Simulation summary

DFT-PBEsol gives ordered W0.375Mo0.625N [#187] (under 5 GPa pressure) a calculated band gap of 0.00 eV.

PBEsol+D3(BJ) predicts that MgCdZn2S4 [#156] (uniaxial strain ∥ [0001]: -1%) has a calculated band gap of 1.49 eV.

DFT-PBE predicts that InGaO3 [#148] (+3.6% (0001) biaxial strain) has a mean in-plane stress, positive in tension of 11.40 GPa.

HSE06@PBE gives AlGaS3 [#155] a calculated band gap of 2.24 eV.

WC gives MnFe4 [#139] (-2% (001) biaxial strain) (remark: doubtful) a density of states within about 0.2 eV of the Fermi level of 1.197 states/eV per atom, a spin polarisation near the Fermi level of 1.14 % and a largest spin moment on one atom of 1.641 μB.

MACE-MPA-0 (machine-learned potential) gives an isolated sheet of VSe2 (biaxial strain ε∥ = +1%) (remark: not the ground state) an energy relative to the unstrained cell of 1.535 meV/atom and a mean in-plane stress, positive in tension of 0.741 N/m.

PBEsol0 gives Tl2SnCl6 [#225] (-1.2% (001) biaxial strain) a calculated smallest direct gap of 4.320 eV.

DFT (LDA) predicts that Cu3NbSe2S2 [#35] (-1% (001) biaxial strain) has a hole mass (harmonic mean over directions) of 0.629 m_e.

DFT-PBE gives Pt2Ni2GeSi3 [#6] ((100) in-plane biaxial strain of +2%, no out-of-plane cell relaxation) a density of states within about 0.2 eV of the Fermi level of 0.292 states/eV per atom, an energy relative to the unstrained cell of 11.36 meV/atom and a mean in-plane stress, positive in tension of 6.117 GPa.

DFT-PBE predicts that Ga2GeSiO7 [#8] (remark: doubtful) has a hole mass (harmonic mean over directions) of 2.160 m_e.

DFT (LDA) gives PbGe [#186] (+1.5% (11-20) biaxial strain) a density of states within about 0.2 eV of the Fermi level of 0.115 states/eV per atom, an energy relative to the unstrained cell of 4.082 meV/atom and a mean in-plane stress, positive in tension of 1.441 GPa.

DFT-PBEsol predicts that SnSi3CGe3 [#38] (+2% strain along [010], no Poisson relaxation) has a density of states within about 0.2 eV of the Fermi level of 0.253 states/eV per atom.

DFT (LDA) predicts that orthorhombic SnSe [#62] ([001], [100] shear strain component = +3.6%) (remark: without LO-TO splitting) has a highest zone-center phonon of 183 cm⁻¹.

rev-vdW-DF2 predicts that BaSrHf2O6 [#123] (remark: doubtful) has a hole mass (harmonic mean over directions) of 1.240 m_e.

DFT-PBEsol predicts that LiAuRe2O8 [#82] has a formation energy of -1.40 eV per atom.

DFT-PBEsol gives Ru2Rh [#63] (-1% (100) biaxial strain) a density of states within about 0.2 eV of the Fermi level of 0.802 states/eV per atom, an energy relative to the unstrained cell of 6.077 meV/atom and a mean in-plane stress, positive in tension of -7.183 GPa.

DFT-PBEsol gives Cr2MnSb3 [P-3m1] (+1% biaxial strain in the (0001) plane) a calculated band gap of 0.00 eV.

r2SCAN+rVV10 predicts that RbKAl2H8 [#65] has a formation energy of -0.26 eV per atom.

PBEsol+U gives CSiO4 [#44] an electron effective mass of 0.68 electron masses.

DFT (LDA) predicts that Sn2Ge2Se3Te [Pm] (remark: doubtful: it includes the strain energy of another functional's geometry) has a formation energy of -0.23 eV per atom.

SevenNet-l3i5 (machine-learned potential) predicts that ScTaO4 [Pmn21] has a formation energy of -3.12 eV per atom.

PBE+D3(BJ) gives ZnTiO3 [#12] a density of 4.663 g/cm³, a mean distance to the nearest neighbour of 1.917 Å, a lattice constant a of 14.00 Å, a lattice constant b of 2.963 Å, a lattice constant c of 5.602 Å and a β of the conventional cell of 98.70 °. Experiment gives ZnTiO3 (R-3) a density of 5.16 g/cm³.

MACE-MPA-0 (machine-learned potential) gives BaCaTi2O6 [P4mm] (+1.5% biaxial strain in the (001) plane) a volume of 12.7 Å³ per atom.

PET-OMAD-S (machine-learned potential) predicts that ordered Hg0.5Zn0.5Se [#156] has an elastic constant C44 of 17.67 GPa, a Poisson's ratio (Hill average) of 0.345, a longitudinal speed of sound in a polycrystal of 3.410 km/s, a transverse speed of sound in a polycrystal of 1.661 km/s and an elastic Debye temperature of 188.9 K.

DFT-PBEsol gives HgZnSTe [#160] a volume of 26.5 Å³ per atom.

DFT (LDA) predicts that Cd4MnS5 [#160] (-3% (0001) biaxial strain) has a magnetic moment of 0.50 μB per atom.

DFT-PBEsol gives La3FeAl2O9 [#123] (uniaxial strain ∥ [001]: -1%) a lattice constant a of 3.795 Å, a lattice constant c of 11.30 Å, a density of 6.841 g/cm³, a mean distance to the nearest neighbour of 2.041 Å, a shortest distance from Fe to its first shell of neighbours of 1.898 Å and a longest distance from Fe to its first shell of neighbours of 1.919 Å.

DFT-r2SCAN gives PdNiZn2 [#47] a volume of 12.8 Å³ per atom.

rSCAN predicts that B2 NiMn [#221] (under 15 GPa pressure) has a magnetic moment of 2.28 μB per atom.

LDA (VWN) gives SnCu [#129] a density of states within about 0.2 eV of the Fermi level of 0.418 states/eV per atom and a mean Fermi velocity of 9.114 10⁵ m/s.

r2SCAN+rVV10 gives ordered Sn0.75Ge0.25Te [#160] (-1.2% (10-10) biaxial strain) a calculated band gap of 0.00 eV.

DFT-PBE predicts that Tm2Pt7Ni2Ge3 [C2/c] has a volume of 16.2 Å³ per atom.